1. Cs1 F5 Sn1 (C2/m): r2SCAN meta-GGA density 4.52 g cm⁻³
2. Al1 F6 Lu1 (I4/m): r2SCAN meta-GGA density 4.40 g cm⁻³, energy above the convex hull of competing phases 30 meV/atom, cohesive energy of the solid 5.75 eV per atom
3. C1 Mg1 Ni3 (Pm3̄m): r2SCAN meta-GGA density 6.51 g cm⁻³, energy above the convex hull of competing phases 53 meV/atom, cohesive energy of the solid 4.77 eV per atom, total density of states (TDOS) at E_F 0.96 per eV per atom
4. CaBi2Te4 (R-3m): optB86b-vdW density 6.70 g cm⁻³, energy above the convex hull of competing phases 23 meV/atom
5. Ge1 Ir1 Sc1 (Pnma): r2SCAN meta-GGA density 10.30 g cm⁻³, energy above the convex hull of competing phases -68 meV/atom, cohesive energy of the solid 6.05 eV per atom, total density of states (TDOS) at E_F 0.24 per eV per atom
6. Cs3 F1 H2 (P4/mmm): r²SCAN+rVV10 density 4.61 g cm⁻³, energy above the convex hull of competing phases 22 meV/atom, cohesive energy of the solid 2.47 eV per atom
7. Si2P4O3F2 (P-1): r²SCAN+rVV10 density 2.35 g cm⁻³, energy above the convex hull of competing phases 28 meV/atom, cohesive energy of the solid 5.10 eV per atom
8. Bi1 Cd1 I1 O2 (Cmc2₁): r²SCAN+rVV10 density 7.13 g cm⁻³, energy above the convex hull of competing phases 18 meV/atom, cohesive energy of the solid 3.38 eV per atom
9. Bi1 Li2 Pt1 (F4̄3m): r²SCAN+rVV10 density 10.23 g cm⁻³, energy above the convex hull of competing phases 1 meV/atom, cohesive energy of the solid 3.52 eV per atom, total density of states (TDOS) at E_F 0.30 per eV per atom
10. Na2 O5 Si2 (Ccc2): r²SCAN+rVV10 density 2.48 g cm⁻³, energy above the convex hull of competing phases 22 meV/atom, cohesive energy of the solid 5.64 eV per atom [measured: Na2 O5 Si2 (amorphous): density = 2.486 g/cm³]
11. Al1 Cl2 N3 (C2/m): r²SCAN+rVV10 density 2.21 g cm⁻³, energy above the convex hull of competing phases 280 meV/atom, cohesive energy of the solid 4.21 eV per atom
12. La1 Pd4 Yb3 (Im3̄m): r2SCAN meta-GGA density 10.32 g cm⁻³, energy above the convex hull of competing phases 27 meV/atom, cohesive energy of the solid 4.12 eV per atom, total density of states (TDOS) at E_F 1.68 per eV per atom
13. LiAlSi2O6 (C2/c): r2SCAN meta-GGA density 3.17 g cm⁻³, cohesive energy of the solid 6.18 eV per atom [measured: density = 3.18 g/cm³ (spodumene, single crystal)]
14. Al9 Ca2 Ir3 (Cmcm): r2SCAN meta-GGA density 6.36 g cm⁻³, energy above the convex hull of competing phases -68 meV/atom, cohesive energy of the solid 4.94 eV per atom, total density of states (TDOS) at E_F 0.32 per eV per atom
15. Lu2 Mg1 Os1 (P4/mmm): GGA-PBEsol density 10.66 g cm⁻³, total density of states (TDOS) at E_F 0.43 per eV per atom
16. elpasolite Cs₂NaLaBr₆ (Fm3̄m): r²SCAN+rVV10 density 4.00 g cm⁻³, energy above the convex hull of competing phases 24 meV/atom, cohesive energy of the solid 3.69 eV per atom [measured: Cs2NaLaBr6 (elpasolite): density = 3.93 g/cm³ (single crystal, Ce-doped)]
17. Cu1 Li1 Pt2 (P3̄m1): r2SCAN meta-GGA density 13.97 g cm⁻³, cohesive energy of the solid 4.60 eV per atom, total density of states (TDOS) at E_F 0.332 per eV per atom
18. As1 Pd1 Se1 (P2₁3): r2SCAN meta-GGA density 7.46 g cm⁻³, energy above the convex hull of competing phases -48 meV/atom, cohesive energy of the solid 3.55 eV per atom, total density of states (TDOS) at E_F 0.52 per eV per atom [measured: As1 Pd1 Se1 (kalungaite, Pa-3): density = 7.59 g/cm³ (calculated from X-ray cell, natural mineral)]
19. La1 Ru1 (Pnma): r2SCAN meta-GGA density 7.77 g cm⁻³, cohesive energy of the solid 5.28 eV per atom, total density of states (TDOS) at E_F 0.517 per eV per atom
20. Bi3 Cs2 Pd3 (P6̄m2), nonmagnetic calculation: r²SCAN+rVV10 density 7.48 g cm⁻³, cohesive energy of the solid 3.18 eV per atom, total density of states (TDOS) at E_F 0.492 per eV per atom
21. Na1 P3 Si2 (Cc): r²SCAN+rVV10 density 2.38 g cm⁻³, cohesive energy of the solid 3.84 eV per atom
22. Ba1 H1 Zn1 (Cmcm): r²SCAN+rVV10 density 4.47 g cm⁻³, cohesive energy of the solid 2.42 eV per atom, total density of states (TDOS) at E_F 0.46 per eV per atom
23. Li2C6I (R3m): r²SCAN+rVV10 density 3.10 g cm⁻³, energy above the convex hull of competing phases 10 meV/atom, cohesive energy of the solid 5.98 eV per atom, total density of states (TDOS) at E_F 0.19 per eV per atom
24. B4 Co4 Lu1 (P4₂/nmc): r2SCAN meta-GGA density 8.92 g cm⁻³, energy above the convex hull of competing phases -10 meV/atom, total density of states (TDOS) at E_F 0.33 per eV per atom
25. Al1 Ca2 Pt2 (C2/c): r2SCAN meta-GGA density 7.75 g cm⁻³, energy above the convex hull of competing phases -56 meV/atom, cohesive energy of the solid 4.91 eV per atom, total density of states (TDOS) at E_F 0.33 per eV per atom
26. Ge2 Sb2 Se5 (P3̄m1): optB86b-vdW density 5.71 g cm⁻³, total density of states (TDOS) at E_F 0.127 per eV per atom
27. B1 P1 Rh2 Sr1 (P4/nmm): r2SCAN meta-GGA density 6.53 g cm⁻³, energy above the convex hull of competing phases 26 meV/atom, cohesive energy of the solid 5.29 eV per atom, total density of states (TDOS) at E_F 0.47 per eV per atom
28. P1 Rh1 Zr1 (Pnma): r2SCAN meta-GGA density 8.15 g cm⁻³, energy above the convex hull of competing phases -187 meV/atom, cohesive energy of the solid 6.23 eV per atom, total density of states (TDOS) at E_F 0.08 per eV per atom
29. B2 Pt3 (R3̄c): GGA-PBE density 16.14 g cm⁻³, energy above the convex hull of competing phases 11 meV/atom, cohesive energy of the solid 6.04 eV per atom, total density of states (TDOS) at E_F 0.14 per eV per atom
30. Li2CoRhO4 (Pm), no spin: r²SCAN+U density 5.62 g cm⁻³
31. Os2Au3GaAl2 (P4/mmm): GGA-PBEsol density 15.25 g cm⁻³, total density of states (TDOS) at E_F 0.40 per eV per atom
32. O6 Sb2 Zn1 (P4₂/mnm): r2SCAN meta-GGA density 6.60 g cm⁻³, cohesive energy of the solid 4.23 eV per atom [measured: density = 6.75 g/cm³ (tetragonal, C4 type)]